Simulation summary

delafossite LuAgO2 (R-3m) (temperature: 295) was studied in r²SCAN, where its lattice thermal conductivity along c at 295 K by the Boltzmann equation in r2SCAN equals 13.54 W/(m K).